gaseous PbS, name: lead monosulfide | G0W0@ωB97X-D3(BJ)//ωB97X-D3(BJ) | binding energy of occupied level 1 (counted from the highest, with levels of like energy grouped) 9.1 eV
gaseous GaH(OEt), name: ethoxohydridogallium | G0W0@ωB97X-D3(BJ)//ωB97X-D3(BJ) (remark: not checked against measurements) | binding energy of occupied level 1 (counted from the highest, with levels of like energy grouped) 8.1 eV | binding energy of occupied level 2 (counted from the highest, with levels of like energy grouped) 10.3 eV | binding energy of occupied level 3 (counted from the highest, with levels of like energy grouped) 10.6 eV | binding energy of occupied level 4 (counted from the highest, with levels of like energy grouped) 11.2 eV | binding energy of occupied level 5 (counted from the highest, with levels of like energy grouped) 12.3 eV | binding energy of occupied level 6 (counted from the highest, with levels of like energy grouped) 13.0 eV
gaseous SbMe2(iPr), name: isopropyldimethylantimony | G0W0@ωB97X-D3(BJ)//ωB97X-D3(BJ) | binding energy of occupied level 1 (counted from the highest, with levels of like energy grouped) 8.4 eV
gaseous CF3NF2, name: pentafluoromethylamine | G0W0@ωB97X-D3(BJ)//ωB97X-D3(BJ) | binding energy of occupied level 1 (counted from the highest, with levels of like energy grouped) 12.8 eV | binding energy of occupied level 2 (counted from the highest, with levels of like energy grouped) 16.0 eV | binding energy of occupied level 3 (counted from the highest, with levels of like energy grouped) 16.6 eV | binding energy of occupied level 4 (counted from the highest, with levels of like energy grouped) 17.0 eV | binding energy of occupied level 5 (counted from the highest, with levels of like energy grouped) 17.4 eV | binding energy of occupied level 6 (counted from the highest, with levels of like energy grouped) 18.0 eV